Simulation summary

N2O adsorbed on the α-cristobalite SiO2 (101) surface with 2.4 OSiMe3 nm⁻² and 2.4 OH nm⁻², non-dissociative adsorption, θ = 0.61 nm⁻² by r²SCAN+rVV10 (remark: one of several forms of this termination; at best metastable, as a reacted form is lower in r2SCAN+rVV10) => shortest hydrogen bond (O-H···N, from the surface's H to the acceptor) 2.10 Å, largest change in N-O bond length on adsorption -0.003 Å, largest change in N-N bond length on adsorption -0.003 Å